{"compound": "a-SiO2, surface OH number density = 4.1 per nm²", "system": "etch step (*O)2SiF(OH) + HF(g) + H2O(g) → (*O)SiF2(OH) + *OH + H2O(g) (HF breaking the Si-O back bond, with H2O as the proton's relay), site with one Si atom initially bonded to one F (1.59 Å) and three O (1.59, 1.61, 1.63 Å), 1.45 nm² surface cell", "method": "rev-vdW-DF2//r2SCAN+rVV10", "remark": "not checked against measurements; a better way to the gas may need less; one patch of a glass that a learned potential made; one site of one small amorphous model; the reference surface relaxed to a lower form; the surface is metastable, as it has a lower form", "energy of the desorbed gaseous product relative to its adsorbed state [eV]": 0.66}